Simulation summary

According to r2SCAN+rVV10, C₁₆H₁₃ClN₂S (P1̄) has a theoretical logarithmic volume derivative of the minimum direct bandgap of 0.00 eV and a bulk modulus B of 9.7 GPa.
At the r2SCAN meta-GGA level, D03 TaW₃ shows a shortest Ta–W distance of 2.77 Å and a dNN(W–W) of 2.77 Å.
At the r2SCAN meta-GGA level, Ni₆Pt₁₂Cu (R3̄) shows a ρλ along the worst axis of 15.5 ×10⁻¹⁶ Ω m² and a spin polarization of the current of 31 %.
According to r2SCAN meta-GGA, Ti₅Ge₃C (P6₃/mcm) has an average partial charge on titanium by Bader partitioning of 1.32 e, an average partial charge on germanium by Bader partitioning of -1.60 e and an average partial charge on carbon by Bader partitioning of -1.83 e.